orthorhombic Ca<sub>2</sub>HfO<sub>4</sub> (100) in Pbam, No. 55, 11.4 Å film by HSE06 hybrid DFT => calculated smallest direct gap 3.759 eV